| Compound | Symmetry | Method | Atomic volume [Å^3/atom] |
|---|---|---|---|
| Fe₈WSc₃ | R3m | DFT (r2SCAN) | 14 |